formula & case & functional & remark & d(Y-O) of the new bond, product [Å] \\
\hline
hydroxylated bixbyite Y2O3(111), with 3.1 bridging OH per nm² & reaction OH* + MeSO3H → O3SMe* + H2O (surface group's replacement), 1.94 nm² cell & r2SCAN+rVV10 & the product isn't quite the equation's & 2.38 \\